Computed values

[HSE06 on r2SCAN geometries] amorphous indium-gallium oxide (1:2 In:Ga), O atom (bonded to 2 In and 1 Ga at 1.90 to 2.10 Å), non-defective cell, melt-quench realization 5 (remark: such values missed their lab check; a learned potential made the glass): C_Q(¹⁷O) = 2.27 MHz
[DD-PBE0 on HSE06 geometries] BN [F-43m], Be on B's site next to Be on B's site, charge -1, spin 1/2, about C2v symmetry, nucleus: N with 3 B at 1.53 to 1.55 Å and 1 Be at 1.68 Å, 2.6 Å from the atom with the most spin, mean of 2 alike: isotropic ¹⁴N hfcc = 9.32 MHz, nitrogen-14 anisotropic hyperfine parameter (A∥ − a)/2 = 6.58 MHz, e²Qq/h (¹⁴N) = -1.13 MHz, site spin magnetisation (Voronoi-cell integration) = 0.108 electrons
[rev-vdW-DF2//r2SCAN+rVV10] H-covered Ge(110), reaction GaCH3(g) + H* → GaH(CH3)* (insertion in a surface bond) at a surface Ge atom, surface cell area 1.36 nm² (remark: not checked against measurements): adsorption energy of the reactant before it reacts (negative values mean binding) = -0.35 eV, energy of reaction, from isolated reactants to product = -1.29 eV
[transition-state theory on RPBE with PBEsol's prefactor] individual Mo adatom on Rh(111) in the presence of 0.25 ML of coadsorbed N (remark: not checked against measurements; the added element's arrangement is assumed): adatom hop rate per path along the easy diffusion direction at 25 °C = 5.1e-06 s⁻¹, adatom hop rate per path along the easy diffusion direction at 100 °C = 0.022 s⁻¹, adatom hop rate per path along the easy diffusion direction at 250 °C = 310 s⁻¹, adatom hop rate per path along the easy diffusion direction at 400 °C = 63000 s⁻¹
[ωB97M-V//ωB97X-D3(BJ)] gas-phase dissociation TiCl3(hfac)⁺ → TiCl2(hfac)⁺ + Cl, hfac: hexafluoroacetylacetonato (remark: not checked against measurements): dissociation energy (T = 0 K) = 0.84 eV
[TASK] C vacancy near the interface of an Al₂O₃ layer on 4H-SiC(0001), SiC side of interface 1 between Si-face 4H-SiC(0001) and Al₂O₃, depth 1.4 Å, site with bonds to 4 Si (remark: one site in one model; the defect moves or rebonds away from this site; not converged with the cell's size; the same calculation in HSE06 missed its lab check): Hubbard U of the defect level, U_eff, with q = +3 as the middle charge state = -0.29 eV, Hubbard U of the defect level, U_eff, with q = +2 as the middle charge state = 2.01 eV
[DD-PBE0 on HSE06 geometries] HfSiO4 [I41/amd], N on O's site next to Y on Hf's site, charge 0, spin 1, about Cs symmetry, nucleus: Si with 3 O at 1.58 to 1.60 Å and 1 N at 1.77 Å, 1.77 Å from the atom with the most spin (remark: the isotropic part lacks core polarization): ²⁹Si isotropic hyperfine coupling constant = 25.3 MHz, A_dip(²⁹Si) (A∥ = A_iso + 2A_dip) = -0.33 MHz
[r2SCAN+rVV10] initially bare Ag(111), after adsorbing 6.9 O per nm², 0.86 nm² cell (remark: a rebuilt layer, which a real surface needn't reach): number of cleaved back bonds in the supercell = 18
[HSE06 on r2SCAN geometries] amorphous gallium-zinc oxide (2:1 Ga:Zn), O atom (bonded to 1 Ga and 2 Zn; 3.71 Å from the defect) at interstitial H (charge +1; as a hydroxyl; nearest metals Ga at 2.3 Å, Zn at 2.5 Å, Zn at 2.5 Å, Ga at 2.9 Å and Ga at 3.1 Å) (remark: such values missed their lab check; a learned potential made the glass): C_Q(¹⁷O) = 4.62 MHz
[HSE06 on r2SCAN geometries] amorphous gallium-zinc oxide (1:5 Ga:Zn), Zn atom (bonded to 4 O at 1.94 to 2.02 Å) (the higher in coupling of 2 such), non-defective cell, melt-quench realization 6 (remark: such values missed their lab check; a learned potential made the glass): zinc-67 quadrupolar coupling C_Q = 13.9 MHz
[HSE06 on r2SCAN geometries] GaAs [F-43m], perfect screw dislocation, Burgers vector 1/2⟨110⟩, line along ⟨110⟩, lowest core structure found, dipole array with cores 20 Å apart (remark: this method missed its lab check): E_HOMO − E_VBM(bulk), with bulk Eg = 1.36 eV = 0.13 eV, E_LUMO − E_VBM(bulk) (bulk Eg = 1.36 eV) = 1.21 eV
[rev-vdW-DF2 on r2SCAN+rVV10 geometries] phosphorus-doped oxide (PSG) with 1 P per 8 Si (Si₃₂P₄O₇₄ cell), reaction Si-O + H2S → Si-SH + H-O of one molecule with one Si-O bond, lowest-lying among such bonds considered (remark: barely checked against measurements; the glass is a bond-switching model; probably about 0.2 eV too low, to judge by coupled cluster on molecules): barrier height ΔE‡ relative to the infinitely separated molecule and glass = 0.99 eV